## gas-phase dissociative electron attachment e⁻ + YCl2(NEtMe) → YCl(NEtMe)⁻ + Cl
PBE0-D3(BJ)//ωB97X-D3(BJ) results
remark: not checked against measurements
reaction threshold energy from thermochemistry at 0 K: 4.42 eV

## face-centered cubic iridium, Sn–vacancy pair (SnIr–VIr), in the lowest-lying minimum on its diffusion path
RPBE results
remark: the same calculation in PBEsol missed its lab check
relaxation volume: 0.0 Å3